## Gd3NbO7 in Cmcm, #63
r2SCAN meta-GGA results
remark: the magnetic order is undecided
magnetic moment: 0.00 μB per atom

## ReTc3 in P63/mmc, #194
r2SCAN meta-GGA results
magnetic moment: 0.00 μB per atom